DFT results

PtZnIn (P-62m, #189) was studied in r2SCAN meta-GGA, where its electronic DOS at the Fermi energy equals 0.27 per eV per atom.
Nb4H3S8 (P-6m2, #187) was studied in r2SCAN+rVV10, where its m*_DOS (electrons) equals 3.6 m_e, its NC (300 K) equals 1.7e+20 per cm³, its energy distance to the next-lowest conduction band with the same spin orientation equals 0.08 eV, its effective mass of a hole (m*h) equals 4.9 m_e, its DOS effective mass m*_DOS (holes) equals 5.2 m_e and its VB effective density of states at 300 K equals 2.9e+20 per cm³.
FeNi14Sb (P4/mmm, #123) was studied in r2SCAN meta-GGA, where its Fe-site μ_spin magnitude (incl. SOC) equals 3.20 μB and its total spin moment M_spin with spin–orbit coupling (SOC) equals 10.92 μB per formula unit.
Within HSE06 hybrid DFT, Na3NiPd2O6 (C2/m, #12) is found to have a calculated direct gap Eg^dir of 0.70 eV.
Within r2SCAN+rVV10, Pd2RhSe6 (C2/m) is found to have a Drude plasma frequency of 2.58 eV, a root mean square (RMS) electron velocity on the Fermi surface of 4.65 ×10⁵ m/s, a product of resistivity and mean free path of 37.9 ×10⁻¹⁶ Ω m², a minimum plasma frequency of 1.25 eV, an ωp,max of 3.28 eV and a figure of merit ρλ along the optimal transport axis of 24.2 ×10⁻¹⁶ Ω m².
Within r2SCAN meta-GGA, Ca2LaRhO6 (P21/c, #14) is found to have an electric field gradient Vzz at Ca of -3.30 ×10²¹ V/m², an EFG asymmetry (Ca) of 0.84, a Ca NQCC (absolute value) of 3.26 MHz, a highest Ca NQR frequency of 0.646 MHz, an electric field gradient Vzz at La of -14.9 ×10²¹ V/m² and an EFG asymmetry (La) of 0.59.
Within r2SCAN+U, CuCoGaO4 (Imma) is found to have a ΔHf of -1.4 eV per atom.
Within r2SCAN+rVV10, BaNi4Bi12 (Im-3, #204) is found to have a Drude plasma frequency of 3.85 eV, a root mean square (RMS) electron velocity on the Fermi surface of 4.96 ×10⁵ m/s and a product of resistivity and mean free path of 17.8 ×10⁻¹⁶ Ω m².